DFT results

When Cd2Sn2AsP3 in #5 is calculated with HSE06, the calculated band gap is 0.92 eV.
When the (001) surface plane of RbCuBr2 in #15 is calculated with r²SCAN+rVV10, the E_surf is 0.23 J m-2.
When orthorhombic MnNiGe is calculated with r2SCAN (remark: the magnetic order is undecided), the max. atomic moment is 3.54 μB, the magnetisation μ_0M is 0.98 T, the abs(P(E_F)) is 3 % and the energy advantage of parallel spin alignment over the best alternative arrangement is 4 meV per magnetic atom.
When Ag2Al2TeS3 in C2 is calculated with r2SCAN, the volume per atom is 23.3 Å3/atom.
When Sc2OSe2 in P21/c is calculated with r2SCAN, the E_f is -2.52 eV atom⁻¹.
We ran r2SCAN on La3Mg4Si4 in #71 and found that its mass density is 4.16 g/cm3, its signed distance to the hull of all other phases (positive above) is 57 meV atom⁻¹, its cohesive energy of the solid is 3.91 eV atom⁻¹ and its electronic density of states at the Fermi level N(E_F) is 0.41 per eV per atom.
We ran r²SCAN+U on ZnAlCrO4 in #91 and found that its calculated band gap is 3.88 eV.
We ran perturbation theory (r²SCAN) on Mg2NF in #141 and found that its ion-clamped dielectric constant passed to AMSET is 3.4.
When Li2Mg3Si2 in #160 is calculated with Boltzmann equation in the hybrid HSE06, the HSE06 BTE fraction of phonon thermal conductivity arising from intermode tunneling at 300 K is 14.17 %, the ratio of maximum to minimum directional lattice thermal conductivity at 300 K from the Boltzmann transport equation with HSE06 is 1.09, the lattice thermal conductivity along the least conductive direction at 300 K (BTE, HSE06) is 3.12 W/(m K), the average phonon linewidth as a percentage of frequency at 300 K from a BTE calculation at the HSE06 level is 3.31 % and the average lattice thermal conductivity at 300 K (HSE06) is 3.2 W/(m K).
We ran r²SCAN with the gap of HSE06, with independent particles on lithium arsenate in #31 and found that its highest principal refractive index n_max (1550 nm) is 1.64.
We ran HSE06 on InGaTe in #74 and found that its calculated band gap is 0.00 eV.
When the (10-12) surface plane of In3Sn10Bi3 in #189 is calculated with r²SCAN+rVV10 (remark: perhaps lowered by a distortion), the E_surf is 0.39 J m-2.